First-principles data

crystal; system; functional; remark; result
AlN; N(i)-N(i), charge -1, spin 1/2, about C1 symmetry, nucleus: N with 4 Al at 1.84 to 2.00 Å, 2.32 Å from the atom with the most spin; hybrid DFT (HSE06); -; spin-up minus spin-down p occupation in the atom's PAW sphere 0.068 electrons
amorphous In-Zn-O with In:Zn = 2:1; "O atom (bonded to 3 In and 1 Zn; 2.82 Å from the defect) at interstitial H (charge -1; as H on metal; nearest metals In at 1.8 Å, In at 1.8 Å, In at 3.2 Å, In at 3.5 Å and In at 3.6 Å)"; DFT (r2SCAN); "such values missed their lab check; a learned potential made the glass; usually not the lowest form at this charge; includes a lasting rearrangement of the glass"; "¹⁷O C_Q -2.19 MHz; asymmetry parameter η of the electric field gradient tensor 0.85"
amorphous Ga-Zn oxide (Ga:Zn = 2:1); "O atom (bonded to 2 Ga and 1 Zn; 3.88 Å from the defect) at an O vacancy with one H 3.6 Å away (charge -1; as H on metal; the missing O was bonded to 2 Ga and 1 Zn; the metals nearest to the vacant site are Ga at 1.5 Å, Ga at 1.6 Å, Zn at 2.1 Å, Ga at 3.2 Å and Ga at 3.2 Å)"; HSE06 on r2SCAN geometries; "such values missed their lab check; a learned potential made the glass; metals trap two of the electrons; includes a lasting rearrangement of the glass"; ¹⁷O C_Q 5.73 MHz
additional N atom in a-W64B20N16; averaged over the simulated samples; DFT (r2SCAN); "not checked against measurements; a site's energy may be too low, if the glass itself settled; a most stable site has a host atom moved to another place, and a lower one may have been missed; a cell of the glass isn't fully settled; the settled glass's own saddles weren't calculated, which makes the barrier unsure; exchange with the host's own atoms wasn't searched, and may be easier; a learned potential made the glass"; zero-point energy correction to the activation energy for diffusion -0.02 eV